Calculated properties

PBE+D3 run on Al3GaIn2N6 (Cm), +0.8% [010] uniaxial strain finished: computed minimum direct band gap = 1.597 eV